Computed values

| compound | symmetry | system | functional | 589 nm refractive index with excitonic contributions included |
|---|---|---|---|---|
| Mg3Ga2O6 | R3m | -2.4% biaxial strain in the (0001) plane, other dimensions held | G0W0+BSE | 1.805 |